{"formula": "beta-silicon nitride", "sg": "P6₃/m", "case": "arsenic-on-silicon substitution, charge 0, spin 1/2, about Cs symmetry, nucleus: Si with 4 N at 1.73 Å, 3.13 Å from the atom with the most spin", "xc": "HSE06", "remark": "this charge is never the stable one", "spin-up minus spin-down electron count in the atom's Voronoi cell [electrons]": 0.008, "integrated s spin density inside the atomic PAW sphere [electrons]": 0.002, "PAW-sphere p spin population of the atom [electrons]": 0.003, "atomic d spin population ρd (PAW sphere) [electrons]": 0.002}
{"formula": "Cu_6 on clean monoclinic ZrO₂(-111)", "case": "most stable structure located, not reacted with the substrate", "xc": "r2SCAN+rVV10", "remark": "this method missed its lab check", "island binding energy per atom with respect to well-separated adatoms (> 0 if bound) [eV]": 1.28, "adatom detachment energy (one atom, final state an isolated adatom) [eV]": 1.84, "formation energy per atom with respect to bulk metal [eV]": 1.22, "per-atom atomization energy of the supported cluster, to free atoms and the bare surface [eV]": 2.91, "fragmentation energy, N → 4 + 2 atoms, both fragments adsorbed [eV]": 1.56, "fragmentation energy, N → 3 + 3 atoms, both fragments adsorbed [eV]": 2.55}
{"formula": "gas-phase dissociative ionization e⁻ + Ir(hfac) → Ir + hfac⁺ (rearranged) + 2 e⁻", "case": "hfac: hexafluoroacetylacetonato", "xc": "PBE0-D3(BJ)//ωB97X-D3(BJ)", "remark": "not checked against measurements; includes a large, rough spin-orbit shift", "minimum energy thermochemically required for the reaction at 0 K [eV]": 13.49}
{"formula": "α-cristobalite SiO₂(101) with 4.9 ≡Si-OH per nm² (one OH per surface Si bearing it)", "case": "etch step (*O)3Si(OH) + HF(g) + H2O(g) → (*O)2SiF(OH) + *OH + H2O(g) (HF breaking the Si-O back bond, with H2O as the proton's relay), simulation cell with a 1.63 nm² cross-section parallel to the surface", "xc": "r2SCAN+rVV10", "ΔZPE of activation from the adsorbed state [eV]": 0.00, "ΔZPE‡ (separated reactants → TS) [eV]": 0.19, "zero-point vibrational energy correction to the coadsorption energy of both reactants before reaction [eV]": 0.19, "zero-point energy correction to the reaction energy, from separated reactants to separated products [eV]": 0.12}
{"formula": "reaction Ir(CH2CHCHCH2)Cp(g) + 25/2 H2(g) → Ir(s) + 9 CH4(g)", "xc": "ωB97M-V with measured sublimation enthalpies", "remark": "this method missed its lab check", "ΔH_rxn(298 K) [eV]": -10.22}
{"formula": "a-InGaZnO (In:Ga:Zn = 1:3:2)", "case": "O atom (bonded to 2 Ga and 1 Zn at 1.84 to 1.92 Å) (the higher in coupling of 2 such), pristine structure from quench run 5", "xc": "r2SCAN", "remark": "such values missed their lab check; a learned potential made the glass", "¹⁷O C_Q [MHz]": 4.81, "electric field gradient asymmetry parameter": 0.25}
{"formula": "gaseous GeMeCl2", "case": "name: dichloro(methyl)germanium", "xc": "binary-encounter-Bethe (BEB) theory on Hartree-Fock orbitals with an ωB97M-V threshold", "remark": "not checked against measurements", "electron-impact ionization rate constant (Maxwellian EEDF, Te = 2 eV) [m³/s]": 3e-16, "electron-impact ionization rate constant (Maxwellian EEDF, Te = 3 eV) [m³/s]": 2.4e-15, "electron-impact ionization rate constant (Maxwellian EEDF, Te = 5 eV) [m³/s]": 1.6e-14, "electron-impact ionization rate constant (Maxwellian EEDF, Te = 10 eV) [m³/s]": 8.6e-14}
{"formula": "Si(100)-(2×1), with one H on each dimer atom", "case": "C atom (in C11H21O2; bonded to H and 2 C) of reacted 2,2,6,6-tetramethyl-3,5-heptanedione (enol) (turned into C11H21O2 (with H from the slab, on Si)), coverage 0.42 per nm²", "xc": "HSE06 ΔSCF on r2SCAN+rVV10 geometries", "remark": "not checked against measurements; other products may be lower", "core-level C 1s binding-energy shift (relative to C bonded to H and 2 C in gaseous Hthd) [eV]": -1.32}